crystal	symmetry	system	theory	remark	result	expt.
HfTiN	Cmmm, No. 65	(100) face, 3.5 Å film	PBE	-	near-Fermi-level density of states (DOS, window half-width ≈ 0.2 eV) 0.743 states/eV per atom	-
cubic zirconium monocarbide	-	-	r2SCAN+rVV10	-	near-Fermi-level density of states (DOS, window half-width ≈ 0.2 eV) 0.134 states/eV per atom	-
NiAl3	C2/m	(010) surface, 4.2 Å film	PBEsol	-	near-Fermi-level density of states (DOS, window half-width ≈ 0.2 eV) 0.483 states/eV per atom	-
Li5Mg	P-6m2, No. 187	(11-20) face, 9.2 Å film	PBEsol	-	near-Fermi-level density of states (DOS, window half-width ≈ 0.2 eV) 0.568 states/eV per atom	-
θ-tantalum mononitride	-	(11-20) face, 7.4 Å film	r2SCAN+SOC	-	near-Fermi-level density of states (DOS, window half-width ≈ 0.2 eV) 0.488 states/eV per atom	-
L12 Fe3Pt	-	-	PBEsol	-	near-Fermi-level density of states (DOS, window half-width ≈ 0.2 eV) 1.176 states/eV per atom; mean Fermi velocity ⟨v_F⟩ 3.122 10⁵ m/s; spin polarization near the Fermi level -35.88 %; maximum local spin moment 2.577 μB	ordered moment 2.7 μB (Cu3Au type, for Fe, 4.2 K, atomically ordered)
cerium hexaboride	Pm-3m, No. 221	(111) face, 7.1 Å film	r2SCAN	doubtful	near-Fermi-level density of states (DOS, window half-width ≈ 0.2 eV) 0.279 states/eV per atom; spin polarization near the Fermi level 69.83 %	-
Ag2PdSn	Pmmn	(100) surface, 9.3 Å film	PBE	-	near-Fermi-level density of states (DOS, window half-width ≈ 0.2 eV) 0.363 states/eV per atom	-
TiFeSb	F-43m	(110) surface, 10.4 Å film	PBEsol	-	near-Fermi-level density of states (DOS, window half-width ≈ 0.2 eV) 1.037 states/eV per atom; spin polarization near the Fermi level -8.10 %; maximum local spin moment 1.636 μB	-
Sc2PtZn	Fm-3m	-	LDA	-	near-Fermi-level density of states (DOS, window half-width ≈ 0.2 eV) 0.571 states/eV per atom; mean Fermi velocity ⟨v_F⟩ 4.283 10⁵ m/s	-
TaMoSe4	Cm, No. 8	two-dimensional (2D) nanosheet, 5 layers	r2SCAN+rVV10	-	near-Fermi-level density of states (DOS, window half-width ≈ 0.2 eV) 0.523 states/eV per atom	-
cupric bromide	C2/m, No. 12	-	PBEsol+D3(BJ)	-	near-Fermi-level density of states (DOS, window half-width ≈ 0.2 eV) 0.661 states/eV per atom; mean Fermi velocity ⟨v_F⟩ 3.531 10⁵ m/s	-